DFT results

Q: What does r2SCAN on HSE06 geometries give for a Co substitutional on Ga (CoGa) in monoclinic gallium oxide (charge -1, spin 3/2, on the Ga site with 6 O at a mean 2.00 Å, about Cs symmetry, nucleus: Ga with 4 O at 1.84 Å, 3.44 Å from the atom with the most spin, mean of 2 alike) (remark: the isotropic part lacks core polarization; in a test radical the isotropic part was over 25% off the all-electron value)?
A: The gallium-69 contact hyperfine constant is 3.62 MHz and the b(⁶⁹Ga) (axial hf term, A∥ = a + 2b) is 0.34 MHz.